Simulation summary

Sc3Rh2Pt (space group P4/mmm)
functional: SOGGA11
ΔH$_{f}$: -1.1 eV atom⁻¹

monoclinic Cu$_{2}$In$_{2}$SSe$_{4}$Zn (space group Cm)
functional: HSE06
ΔH$_{f}$: -0.7 eV atom⁻¹

PtSi2 (space group Fm-3m)
functional: rMS-RPBEl
ΔH$_{f}$: -0.4 eV atom⁻¹

monoclinic As$_{2}$BaGeO$_{8}$ (space group C2/m)
functional: r2SCAN
ΔH$_{f}$: -1.9 eV atom⁻¹